First-principles data

According to r2SCAN+rVV10, the etch step (*O)2Si(OH)2 + HI(g) → (*O)2SiI(OH) + H2O(g) (HI replacing OH) on hydroxylated low-quartz SiO2(0001) with 9.7 geminal Si-OH per nm² (A = 1.44 nm² per surface cell) (remark: this method missed its lab check on barriers; a higher saddle may lie on the way; the saddle covers only a later part of the step) has a reaction barrier with respect to the adsorbed reactant of 1.16 eV, a TS energy relative to separated reactants of 0.90 eV and an overall activation barrier including product desorption (maximum energy increase from any state to a subsequent one) of 1.16 eV.
According to r2SCAN ΔSCF on HSE06 geometries, a Si atom (bonded to 3 O at 1.61 to 1.62 Å and 1 S at 2.10 Å; bonded to the added S; 1.7 Å into the amorphous SiO2 from the interface) at an N dangling bond (backed by two Si) with S in place of the N (charge 0; 2.1 Å into the amorphous SiO2 from the interface) in a stack of nitrided SiO2 on Si(001) (remark: atoms' shifts narrowly missed their lab check; one small model of the interface; the frozen core made Si's shifts 12% too large in test molecules; includes this model's interface dipole) has a Si 2p core-level shift relative to the mean binding energy inside defect-free Si of 3.53 eV.
At the optB88-vdW//r2SCAN+rVV10 level, the reaction O-H* + Ru(tmm)(CO)3 → O-Ru(CO)3(tmm·H)* (Ru(tmm)(CO)3 = tricarbonyl(trimethylenemethane)ruthenium) at a full inhibitor layer of acetylacetone (enol) (bound by Hacac + OH* → C5H7O2* + H2O; 2.8 per nm²) on model native oxide of Cu: Cu2O(100), bridging OH coverage 5.6 per nm² (slab cell with a surface area of 1.43 nm²) (remark: not checked against measurements; a higher saddle may lie on the way; from a constrained structure, not a true saddle; the true top may be higher) shows a TS energy relative to separated reactants of 2.37 eV, an energy barrier with respect to the adsorbed state of 2.93 eV and a ΔE‡ shift of the TS level by the inhibitor (inhibited − uninhibited, best site on each) of 2.20 eV.
At the PBEsol ΔSCF on r2SCAN geometries level, substitutional Al on the Zr site complexed with interstitial H in HfZrO4 (HZO) [Pc, no. 7] (polar orthorhombic phase, Hf and Zr in alternate (001) planes, charge -2, atom: Hf with 1 H at 1.99 Å and 7 O at 2.03 to 2.36 Å, 2.0 Å from the defect) (remark: such values missed their lab check, which had only other elements; the frozen core may make Hf's shifts 10 to 20% too large) shows an EB(Hf 4f) − EB(Hf 4f, perfect crystal) of -0.48 eV.
At the ωB97X-D3(BJ) level, gaseous AlMe2(vinyl) (name: dimethyl(vinyl)aluminium) shows a shortest distance from the central aluminum atom to a ligand carbon atom of 1.947 Å, a max. central atom-ligand distance d(Al-C) of 1.953 Å, a smallest C–Al–C valence angle of 117 ° and a widest C–Al–C angle of 122 °.
According to PBE0-D3(BJ)//ωB97X-D3(BJ), gaseous CF2Cl (name: chlorodifluoromethyl radical) has an adiabatic ionization energy of 8.54 eV.
According to HSE06 on r2SCAN geometries, an O atom (bonded to 3 In; 2.70 Å from the defect) at an O vacancy holding one H (charge +1; as H on metal; the missing O was bonded to 2 In and 1 Ga; nearest metals In at 2.0 Å, In at 2.1 Å, Ga at 2.8 Å, In at 3.1 Å and Ga at 3.2 Å) in amorphous ternary oxide containing indium and gallium in a mole ratio of 2 to 1 (remark: such values missed their lab check; a learned potential made the glass; includes a lasting rearrangement of the glass) has a ¹⁷O C_Q of 5.41 MHz.
According to PBEsol on HSE06 geometries, substitutional In on the Zn site complexed with the Zn vacancy in wurtzite zinc(II) oxide (charge 0, spin 1/2, about C1 symmetry, nucleus: Zn with 4 O at 1.93 to 2.00 Å, 2.0 Å from the atom with the most spin) (remark: the isotropic part lacks core polarization) has a ⁶⁷Zn Fermi contact parameter a of -13.7 MHz and an axial hyperfine parameter b(⁶⁷Zn) (where A∥ = a + 2b) of -1.88 MHz.
According to optB88-vdW//rev-vdW-DF2, the surface reaction CH2CO(ads) + O(ads) → CHCO(ads) + OH(ads) on Ir(111) (remark: the same calculation in rev-vdW-DF2 missed its lab check) has an Ea relative to separately adsorbed reactants of 1.21 eV.
At the ωB97M-V//ωB97X-D3(BJ) level, gaseous CuCl(PF3) (name: chloro(trifluorophosphine)copper) shows a contribution of phosphorus 3p atomic orbitals to the molecular orbital holding the excess electron in the relaxed anion of 62 %, a contribution of fluorine 2p atomic orbitals to the molecular orbital holding the excess electron in the relaxed anion of 22 %, a contribution of phosphorus 3s atomic orbitals to the molecular orbital holding the excess electron in the relaxed anion of 5 % and a r_rms (added-electron orbital, anion at its optimized geometry) of 1.7 Å.
At the transition-state theory on r2SCAN+rVV10 level, the reaction [C4H10O3Si]H* + Ru(EtCp)2 → [C4H10O3Si]Ru(EtCp)* + EtCpH (Ru(EtCp)2 = bis(ethylcyclopentadienyl)ruthenium) at a full inhibitor layer of butyltrihydroxysilane (bound by Si(nBu)(OH)3 → SiC4H11O3* + ½ H2; 5.6 per nm²) on pristine TiN(100) (A = 1.78 nm², P = 10 Pa) (remark: not checked against measurements; from a constrained structure, not a true saddle; its electronic state is in doubt; the final products' energy is unknown; with estimated vibrations) shows a log10 of the net rate per site in s⁻¹ at 150 °C, ignoring competing reactions of -98.6, a log10 of the net rate per site in s⁻¹ at 250 °C, ignoring competing reactions of -79.9 and a log10 of the net rate per site in s⁻¹ at 350 °C, ignoring competing reactions of -67.2.
At the optB88-vdW//rev-vdW-DF2 level, the COH/Ru(0001) adsorption system (remark: the same calculation in rev-vdW-DF2 missed its lab check) shows an E_form (ref. CH4(g), H2O(g), H2(g)) of 0.88 eV.
At the a collision-limit estimate on r2SCAN-D4//PBE0-D3(BJ) level, the gas-phase reaction TeHMe → TeMe + H (remark: not checked against measurements; spin-orbit coupling is treated only roughly) shows a log10 of the upper-bound first-order rate constant (s⁻¹) in the high-pressure limit at 200 °C of -13.0, a log10 of the upper-bound first-order rate constant (s⁻¹) in the high-pressure limit at 300 °C of -8.0 and a log10 of the upper-bound first-order rate constant (s⁻¹) in the high-pressure limit at 400 °C of -4.4.
At the r2SCAN with semicore states level, an In atom (bonded to 4 O at 2.04 to 2.14 Å) in glassy In2O3 (undefected host, quenched structure no. 3) (remark: such values missed their lab check, which had only other elements; a learned potential made the glass) shows a ¹¹⁵In quadrupolar coupling constant C_Q of -236 MHz.
At the r2SCAN with HSE06 band edges level, substitutional Sb on the Zn site in zinc-blende ZnSe (under the most favourable growth conditions for the dopant, Δμ_Sb = 0 eV and Δμ_Zn = -1.23 eV relative to the elemental phases) (remark: not checked against measurements) shows a formation energy in the +2 charge state with the Fermi level at the valence band maximum of 0.06 eV, a formation energy in the +1 charge state with the Fermi level at the valence band maximum of 0.40 eV, a formation energy in the 0 charge state with the Fermi level at the valence band maximum of 2.22 eV, a formation energy in the -1 charge state with the Fermi level at the valence band maximum of 4.63 eV and a defect formation energy at mid-gap of 1.61 eV.
According to optB88-vdW//rev-vdW-DF2, the formation of surface-bound ethylcyclopentadienyl and SiI2 from adsorbed cyclo[C(CH2CH3)(SiI2)CHCHCHCH] on the Si termination of CoSi2(111) (remark: not checked against measurements) has a ΔrE for separately adsorbed species of -0.33 eV.
At the r2SCAN with half a core hole level, an O atom (of a hydroxyl; neighbours Zn at 1.98 Å (which has 4 O), Zn at 2.09 Å (4 O), Zn at 2.13 Å (5 O); H at 1.026 Å; 1.03 Å from the defect) at interstitial H (charge +1; as a hydroxyl; nearest metals Zn at 2.3 Å, Zn at 2.3 Å, Zn at 2.5 Å, Zn at 2.5 Å and In at 2.6 Å) in amorphous In-Zn oxide (In:Zn = 1:3) (1 eV broadening, energy scale calibrated to ZnO's measured peak) (remark: such values missed their lab check; a learned potential made the glass) shows an O K-edge onset energy (σ = 0.25 Mb) of 533.58 eV, a center of gravity of the O K-edge absorption from 528 to 548 eV of 539.98 eV, a position of the 1st of 2 absorption peaks at the O K edge of 540.6 eV and a hν at the 2nd of 2 O K-edge absorption maxima of 545.9 eV.
At the scalar-relativistic ωB97M-V level, an isolated neutral F–Cu atom pair (lowest-lying state found, classical elastic scattering, repulsive part of the interaction, vs. relative kinetic energy) (remark: not checked against measurements) shows a diffusion cross section at 100 eV of 2.30 Å², a diffusion cross section at 300 eV of 1.32 Å², a diffusion cross section at 1000 eV of 0.645 Å² and a diffusion cross section at 3000 eV of 0.298 Å².
According to ωB97M-V/C-PCM//B3LYP-D4, the aqueous conversion of Si(NH2)4 and H3PO4 into NH3 and Si(NH2)3(OP(O)(OH)2) (1 mol dm⁻³ in pure water, undissociated forms, no explicit solvent) (remark: checked against only a few measurements) has a reaction free energy at 25 °C of -76.3 kJ mol⁻¹.
At the r2SCAN-D4//ωB97X-D3(BJ) level, the homogeneous gas-phase protolytic reaction between MoO2Cl2 and HI producing MoO2ClI and HCl (remark: the same calculation in ωB97M-V missed its lab check on transition metals' reaction enthalpies) shows a molar reaction enthalpy ΔrH at T = 298 K of 1.1 kJ mol⁻¹.
At the ωB97M-V//ωB97X-D3(BJ) level, the reaction GaF2(NH2)⁺(g) → GaF(NH2)⁺(g) + F(g) (remark: not checked against measurements) shows a dissociation energy at 0 K of 2.91 eV.
At the HSE06-D3(BJ) on r2SCAN+rVV10 geometries level, one N2 molecule on free-standing pristine monolayer 1H-MoS2 (remark: r2SCAN+rVV10 missed its lab check on the few such cases measured) shows an energy of physisorption (negative if energetically favourable) of -0.141 eV.
According to r2SCAN+rVV10 on rescaled r2SCAN geometries, H bound to the Si vacancy in ZrSi2 (zirconium disilicide) [Cmcm, no. 63] (most favorable of the nonequivalent Si sites, H surrounded by 2 Zr and 2 Si, counting the cost of creating the vacancy, chemical potentials of H from gaseous H2 and of Si from its elemental phase) (remark: not checked against measurements) has a heat of solution without zero-point correction of 0.91 eV and a solution energy including r2SCAN zero-point energy of 0.93 eV.
According to r2SCAN, KRh2As2 [I4/mmm] (r2SCAN structure) has a mean Fermi velocity vF of 5.86 ×10⁵ m/s.